HSE06 gives Mg₆HgSe₃Te₄ in R3m a formation energy of -1.1 eV/atom. r2SCAN gives CaAg₂Se₂ in P-3m1 a formation energy of -1.0 eV/atom. PBEsol predicts that Ba₄MnZn₃Ge₄ in I-42m has a formation energy of -0.4 eV/atom. SevenNet-l3i5+D3(BJ) (machine-learned potential) predicts that Rb₂TeSOF₄ in Cm has a formation energy of -2.0 eV/atom.